DFT results

formula; space group; case; method; remark; result
ordered Hf₀.₅Ti₀.₅N; R3̄m; -; DFT-HSE06; -; D(E) averaged from about 0.4 eV below to about 0.4 eV above EF 0.330 states/eV per atom
Rh₃Ni₄; -; (001) slab, thickness ≈ 12 Å, indexed as {100} in the underlying cubic cell; DFT-r2SCAN; doubtful; E_vac − EF 5.1 eV
CrTiZrN₃(110) surface; I4mm; film thickness 6.5 Å; DFT-HSE06; doubtful: the k-mesh, or the interpolation on it, may be too coarse; E_vac − EF 2.7 eV
NbIrNiZn; I4̄m2; Cu substitutional on Ni, 1 of 8 replaced; DFT-PBEsol; -; substitution energy 0.7 eV
Hf₂WAl₃; R3̄m; Si substitutional on Al, 1 of 12 replaced; DFT-HSE06; -; D(E) averaged from about 0.4 eV below to about 0.4 eV above EF 0.422 states/eV per atom
ScTi₃In₃(0001) surface; P6₃/m; film thickness 11.7 Å; HISS; -; calculated Eg 0.0 eV
RbLiCrO₄; P6₃; Hg substitutional on Li, 1 of 6 replaced; r2SCAN+rVV10; -; "net magnetic moment of the simulation cell (spin only) 1 μB; largest on-site spin moment 0.180 μB"
Ag2AlF5; Immm; (100) surface, 9.2 Å film; SOGGA; -; electron affinity (EA) 4.6 eV
FrHPo(010) surface; Amm2; film thickness 9.4 Å; DFT-HSE06; -; calculated Eg 0.0 eV
Ga4BAs5; I-4; Ge substituting for As (next to 4 Ga), 1 in 15; DFT-PBEsol; -; substitution energy 1.2 eV
BaIn₄Ga₃; P4/mmm; -; BEEF-vdW; -; D(E) averaged from about 0.4 eV below to about 0.4 eV above EF 0.349 states/eV per atom
Zr₅Al₃N; P6₃/mcm; C substitutional on N, 1 of 4 replaced; GAM; doubtful: it includes the strain energy of another functional's geometry; substitution energy 1.8 eV
Y₆Ge₂SnSe₃; P1̄; Sb substitutional on Ge, 1 of 6 replaced; vdW-DF3-opt1; -; D(E) averaged from about 0.4 eV below to about 0.4 eV above EF 0.244 states/eV per atom
La₃InO₆; Cmc2₁; Cd substitutional on In, 1 of 4 replaced; DFT-HSE06; -; "length of lattice vector a 9.502 Å; b lattice parameter 11.90 Å; c-axis length 5.824 Å; mean dopant–neighbour distance over the 4 closest atoms 2.194 Å; change in cell volume per atom 0.703 %"
HfTaSe₂Te₂; C2/m; -; r2SCAN+D3(BJ); -; formation enthalpy -0.9 eV/atom
CoTeI; C2/m; nanosheet, layer count 3; DFT (LDA); -; cleavage energy Ecl 0.2 J/m2